At the r2SCAN+U level, cubic WO2 [Fm-3m] (temperature: 300) (remark: without scattering by spins) shows a largest principal value of the r2SCAN+U BTE lattice thermal conductivity tensor at 300 K of 45.19 W/(m·K), an average lattice thermal conductivity of the isotopically pure crystal at 300 K (BTE, r2SCAN+U) of 45.92 W/(m·K), an a-axis lattice thermal conductivity κ_lat at 300 K (r2SCAN+U, phonon BTE) of 45.19 W/(m·K), a lattice contribution to the thermal conductivity along b at 300 K (Peierls–Boltzmann equation, r2SCAN with a Hubbard U correction) of 45.19 W/(m·K) and a lattice thermal conductivity along the c axis at 300 K (BTE, r2SCAN+U) of 45.19 W/(m·K).
At the r2SCAN+U level, SrCu2O4 [Ibam] (temperature: 300) shows a largest principal value of the r2SCAN+U BTE lattice thermal conductivity tensor at 300 K of 22.30 W/(m·K), an average lattice thermal conductivity of the isotopically pure crystal at 300 K (BTE, r2SCAN+U) of 10.66 W/(m·K), a Γ_4ph/Γ_total of heat-carrying phonons at 300 K (r2SCAN+U, BTE) of 8.0 %, a phonon mean free path at 50% cumulative lattice thermal conductivity at 300 K (BTE, r2SCAN+U) of 13.1 nm, an a-axis lattice thermal conductivity κ_lat at 300 K (r2SCAN+U, phonon BTE) of 22.30 W/(m·K) and a lattice contribution to the thermal conductivity along b at 300 K (Peierls–Boltzmann equation, r2SCAN with a Hubbard U correction) of 4.28 W/(m·K).
At the r2SCAN+U level, Hg4Fe2In3Cr3O16 [R-3m] (temperature: 300) (remark: without scattering by spins) shows a largest principal value of the r2SCAN+U BTE lattice thermal conductivity tensor at 300 K of 3.58 W/(m·K), an average lattice thermal conductivity of the isotopically pure crystal at 300 K (BTE, r2SCAN+U) of 3.39 W/(m·K), an a-axis lattice thermal conductivity κ_lat at 300 K (r2SCAN+U, phonon BTE) of 3.27 W/(m·K), a lattice contribution to the thermal conductivity along b at 300 K (Peierls–Boltzmann equation, r2SCAN with a Hubbard U correction) of 3.27 W/(m·K) and a lattice thermal conductivity along the c axis at 300 K (BTE, r2SCAN+U) of 3.58 W/(m·K).
According to r2SCAN+U, tetragonal CuBO2 [I-42d] (temperature: 300) has a largest principal value of the r2SCAN+U BTE lattice thermal conductivity tensor at 300 K of 10.78 W/(m·K), an average lattice thermal conductivity of the isotopically pure crystal at 300 K (BTE, r2SCAN+U) of 10.31 W/(m·K), a Γ_4ph/Γ_total of heat-carrying phonons at 300 K (r2SCAN+U, BTE) of 22.4 %, a phonon mean free path at 50% cumulative lattice thermal conductivity at 300 K (BTE, r2SCAN+U) of 81.4 nm, an a-axis lattice thermal conductivity κ_lat at 300 K (r2SCAN+U, phonon BTE) of 9.91 W/(m·K) and a lattice contribution to the thermal conductivity along b at 300 K (Peierls–Boltzmann equation, r2SCAN with a Hubbard U correction) of 9.91 W/(m·K).
According to r2SCAN+U, cubic NiMg3O4 [Pm-3m] (temperature: 300) (remark: without scattering by spins) has a largest principal value of the r2SCAN+U BTE lattice thermal conductivity tensor at 300 K of 39.15 W/(m·K), an average lattice thermal conductivity of the isotopically pure crystal at 300 K (BTE, r2SCAN+U) of 41.33 W/(m·K), an a-axis lattice thermal conductivity κ_lat at 300 K (r2SCAN+U, phonon BTE) of 39.15 W/(m·K), a lattice contribution to the thermal conductivity along b at 300 K (Peierls–Boltzmann equation, r2SCAN with a Hubbard U correction) of 39.15 W/(m·K) and a lattice thermal conductivity along the c axis at 300 K (BTE, r2SCAN+U) of 39.15 W/(m·K).
According to r2SCAN+U, tetragonal WBO4 [I4_1/amd] (temperature: 300) (remark: without scattering by spins) has a largest principal value of the r2SCAN+U BTE lattice thermal conductivity tensor at 300 K of 57.95 W/(m·K), an average lattice thermal conductivity of the isotopically pure crystal at 300 K (BTE, r2SCAN+U) of 46.27 W/(m·K), an a-axis lattice thermal conductivity κ_lat at 300 K (r2SCAN+U, phonon BTE) of 39.42 W/(m·K), a lattice contribution to the thermal conductivity along b at 300 K (Peierls–Boltzmann equation, r2SCAN with a Hubbard U correction) of 39.42 W/(m·K) and a lattice thermal conductivity along the c axis at 300 K (BTE, r2SCAN+U) of 57.95 W/(m·K).
At the r2SCAN+U level, Fe3Ge2O8 [Pnnm] (temperature: 300) (remark: without scattering by spins) shows a largest principal value of the r2SCAN+U BTE lattice thermal conductivity tensor at 300 K of 16.81 W/(m·K), an average lattice thermal conductivity of the isotopically pure crystal at 300 K (BTE, r2SCAN+U) of 8.16 W/(m·K), an a-axis lattice thermal conductivity κ_lat at 300 K (r2SCAN+U, phonon BTE) of 3.51 W/(m·K), a lattice contribution to the thermal conductivity along b at 300 K (Peierls–Boltzmann equation, r2SCAN with a Hubbard U correction) of 3.84 W/(m·K) and a lattice thermal conductivity along the c axis at 300 K (BTE, r2SCAN+U) of 16.81 W/(m·K).
At the r2SCAN+U level, Na2PbNiO4 [P2/m] (temperature: 300) (remark: without scattering by spins) shows a largest principal value of the r2SCAN+U BTE lattice thermal conductivity tensor at 300 K of 7.42 W/(m·K), an average lattice thermal conductivity of the isotopically pure crystal at 300 K (BTE, r2SCAN+U) of 5.71 W/(m·K), an a-axis lattice thermal conductivity κ_lat at 300 K (r2SCAN+U, phonon BTE) of 6.10 W/(m·K), a lattice contribution to the thermal conductivity along b at 300 K (Peierls–Boltzmann equation, r2SCAN with a Hubbard U correction) of 7.42 W/(m·K) and a lattice thermal conductivity along the c axis at 300 K (BTE, r2SCAN+U) of 3.93 W/(m·K).